First-principles data

crystal; symmetry; system; functional; remark; result
Sc2Y3; R-3m, rhombohedral; neutral yttrium on the scandium site (Y_Sc), 35-atom supercell, Y-rich conditions; DFT (LDA); doubtful: it includes the strain energy of another functional's geometry; energy of formation -0.03 eV
diamond cubic Sn; -; -; hybrid DFT (HSE06); -; density of states N(E) averaged over approximately EF ± 0.4 eV 0.037 states/eV per atom
In6PAs5; R3; neutral O interstitial, 24-atom cell, from the pure elements; DFT (r2SCAN); -; energy of formation -1.39 eV
Sc5SiSe5; C2/m; -; MACE-MPA-0 (machine-learned potential); -; "Voigt–Reuss–Hill shear modulus 47.20 GPa; isotropic Young's modulus in the Voigt–Reuss–Hill (VRH) scheme 112.5 GPa; Poisson's ratio (Voigt–Reuss–Hill average) 0.191; vL (polycrystal) 5.286 km/s; S-wave velocity of the polycrystalline material 3.266 km/s; elastic-constant Debye temperature TD 382.2 K"